Computed values

Task: estimate the DFT (PBEsol) result for Al$_4$Fe$_5$Cr in P4/mmm.
Answer: net spin moment 0.1 Bohr magnetons per atom

Task: estimate the HSE06 hybrid DFT result for an OsCs$_2$Cl$_5$Br(100) slab in I4mm (14.6 Å slab).
Answer: net spin moment 0.2 Bohr magnetons per atom